Simulation summary

Within MACE-MPA-0 (machine-learned potential), Au2 Br6 La1 Rb1 in R3, #146 (remark: without LO-TO splitting) is found to have a maximum zone-center phonon frequency (no LO-TO splitting) of 157 cm⁻¹.